Simulation summary

When trigonal Sr2CdI6 (P-31m) (under 4.5 GPa pressure) is calculated with r²SCAN+D3(BJ) (remark: without LO-TO splitting), the top zone-centre optical mode is 172 cm⁻¹.
When IrCuAl2 (P-6m2) (on the lattice of NiCuAl2) is calculated with MACE-MPA-0 (machine-learned potential) (remark: without LO-TO splitting), the top zone-centre optical mode is 372 cm⁻¹.
We ran GGA-PBEsol on monoclinic Rb2NaRhI2Br4 (C2/m) and found that its atomic volume is 34.1 Å³/atom.
As measured, Cu2SnS3 (cubic, F-43m) has a density of 4.69 g/cm³ (X-ray density from lattice parameters). When Cu2SnS3 (Imm2) is calculated with r²SCAN, the length of lattice vector a is 3.877 Å, the unit-cell edge length b is 11.49 Å, the unit cell dimension c is 5.382 Å, the crystallographic density Dx is 4.737 g cm⁻³, the mean nearest-neighbor separation is 2.318 Å and the shortest Cu nearest-neighbour distance is 2.291 Å.
When orthorhombic Mg3ZnO2S2 (Pmm2) is calculated with LDA (remark: doubtful), the directionally averaged hole effective mass (harmonic mean) is 0.514 m0.
We ran GGA-PBEsol on orthorhombic Ca2C3 (Pnnm) and found that its directionally averaged hole effective mass (harmonic mean) is 1.382 m0, its GH is 12.72 GPa, its E_Hill is 35.85 GPa, its ν (Hill average) is 0.409 and its polycrystalline longitudinal sound velocity is 5.960 km/s.
When triclinic CsMgBeCl5 (P1) is calculated with r²SCAN, the wavenumber of the lowest-lying optical phonon at the Brillouin zone centre (negative if imaginary) is 40.95 cm⁻¹.
We ran GGA-PBEsol on cubic Sr2RuBO6 (Fm-3m) (remark: not the ground state; doubtful) and found that its ΔHf is -1.85 eV atom⁻¹.
When monoclinic CsRbOsO2F4 (Cm) ((001) plane strained biaxially by +1.5%) is calculated with SOGGA11, the total energy per atom referenced to zero strain is 0.525 meV/atom and the mean biaxial stress (tension positive) is 0.511 GPa.
When trigonal KSbS2 (P-3m1) is calculated with LDA, the ΔHf is -0.80 eV atom⁻¹.
We ran r²SCAN on tetragonal RbMgTlF4 (I4mm) (using the KMgTlF4 cell parameters) and found that its wavenumber of the lowest-lying optical phonon at the Brillouin zone centre (negative if imaginary) is 60.85 cm⁻¹, its direction-averaged optical dielectric constant is 2.697, its static refractive index n(0) averaged over directions is 1.642 and its birefringence (ne − no) is -0.052.
When tetragonal Ba2AlTaO6 (P4/mmm) is calculated with SCAN+rVV10, the ΔHf is -3.36 eV atom⁻¹.